Simulation summary

HSE06+SOC predicts that Sr8P5F (I-4) has a carrier concentration n = p in the undoped material at 900 K of 2e+15 cm⁻³.

r²SCAN+SOC gives holes in Zn2MoO4(TeO3) (P21) (remark: The holes are so heavy that they may hop rather than move in bands, which the calculation assumes) a thermopower at 600 K for a doping level of 1e+18 cm⁻³ of 823 uV/K, a thermopower at 600 K for a doping level of 1e+19 cm⁻³ of 625 uV/K, a thermopower at 600 K for a doping level of 1e+20 cm⁻³ of 427 uV/K and a thermopower at 600 K for a doping level of 1e+21 cm⁻³ of 228 uV/K.

r²SCAN+rVV10 gives K3CeY2Se6 (C2/m) (remark: without LO-TO splitting) a highest Γ-point phonon frequency of 202 cm^-1.

HSE06+SOC predicts that As2 Ga1 K2 Na1 (Ibam) has a Seebeck coefficient at zero doping and T = 900 K of -804 uV/K.

hybrid DFT (HSE06) predicts that free carriers (electrons) in Nd2O2S (neodymium oxysulphide) (P-3m1) has a thermopower at 600 K for a doping level of 1e+18 cm⁻³ of -585 uV/K, a thermopower at 600 K for a doping level of 1e+19 cm⁻³ of -388 uV/K, a thermopower at 600 K for a doping level of 1e+20 cm⁻³ of -199 uV/K and a thermopower at 600 K for a doping level of 1e+21 cm⁻³ of -68 uV/K.

DFT (r2SCAN) gives Al3 Cs2 F12 Li1 (R-3m) a Fröhlich α (electrons) of 4.92, an electron polaron binding energy of 211 meV, an e⁻ polaron eff. mass of 1.9 m_e and an effective LO phonon energy ħω_LO of 40 meV.

r²SCAN+SOC gives free carriers (electrons) in Ag1 Bi1 Mo2 O8 (I-4m2) a thermopower at 600 K for a doping level of 1e+18 cm⁻³ of -720 uV/K, a thermopower at 600 K for a doping level of 1e+19 cm⁻³ of -522 uV/K, a thermopower at 600 K for a doping level of 1e+20 cm⁻³ of -326 uV/K and a thermopower at 600 K for a doping level of 1e+21 cm⁻³ of -141 uV/K.

DFT (r2SCAN) gives Zn3MnSe4 (I-42m) an average self-force constant of Zn of 95 N/m, an average self-force constant of Mn of 106 N/m and an average self-force constant of Se of 132 N/m.

DFT (r2SCAN) gives Cr4 In1 Mg1 Se8 (F-43m) (at 300 K) a wavenumber below which vibrational modes carry 50% of the heat current of 43 cm^-1 and a wavenumber below which vibrational modes carry 90% of the heat current of 95 cm^-1.

r²SCAN+rVV10 and r²SCAN gives F1 In1 O2 Sn1 (P4mm) a Fröhlich α (electrons) of 2.13, an electron polaron binding energy of 99 meV, an e⁻ polaron eff. mass of 0.62 m_e, a Frohlich coupling strength for holes of 4.68, a hole polaron stabilization energy of 224 meV and an effective LO phonon energy ħω_LO of 45 meV.

DFT (r2SCAN) predicts that Al1 La1 O6 Te1 (P-31c) has a static dielectric constant κ of 14.

r²SCAN+rVV10 predicts that Br8 Cl2 Sr5 (P4/n) (at 300 K) has a median mean free path of heat carriers of 14 nm, a thermal-conductivity-weighted median phonon group velocity of 1.7 km s⁻¹ and a median relaxation time τ of the heat carriers of 6.7 ps.